formula; symmetry; case; functional; remark; ²⁷Al principal hyperfine constant A_ii (smallest in magnitude) [MHz]; aluminum-27 A-tensor principal value ranked second by magnitude [MHz]; largest-magnitude principal value of the ²⁷Al hyperfine tensor [MHz]
theta-Al2O3; -; O vacancy (VO), charge +1, spin 1/2, on the O site with 3 Al at a mean 1.83 Å, about Cs symmetry, nucleus: Al with 5 O at 1.84 to 1.97 Å, 3.43 Å from the atom with the most spin, mean of 2 alike; HSE06 hybrid DFT; "this charge is never the stable one; the isotropic part lacks core polarization"; 36.6; 36.7; 54.3
wurtzite AlN; -; substitutional O impurity at the N site (ON), charge 0, spin 1/2, about Cs symmetry, nucleus: Al with 4 N at 1.89 to 1.92 Å, 2.95 Å from the atom with the most spin; HSE06 hybrid DFT; "this charge is never the stable one; the isotropic part lacks core polarization"; -3.75; -12.9; -13.1
beta-Si3N4; P6_3/m, #176; substitutional Al impurity at the Si site (AlSi), charge 0, spin 1/2, about Cs symmetry, nucleus: Al with 4 N at 1.81 to 1.91 Å, part of the defect, 1.91 Å from the atom with the most spin; HSE06 hybrid DFT; the isotropic part lacks core polarization; -18.3; -19.4; -19.8
low quartz (SiO2); -; B-Al pair (BSi–AlSi), charge -1, spin 1/2, about C1 symmetry, nucleus: Al with 4 O at 1.70 to 1.84 Å, part of the defect, 1.84 Å from the atom with the most spin; HSE06 hybrid DFT; "HSE06, which gave the structure, may spread the hole too far; the isotropic part lacks core polarization"; -22.0; -25.3; -25.5
baddeleyite-type HfO2; -; F-Al pair (F_i–Al_Hf), charge -1, spin 1/2, about C1 symmetry, nucleus: Al with 5 O at 1.83 to 2.13 Å, part of the defect, 3.58 Å from the atom with the most spin; HSE06 hybrid DFT; "this charge is never the stable one; the isotropic part lacks core polarization"; 0.47; -0.47; -0.51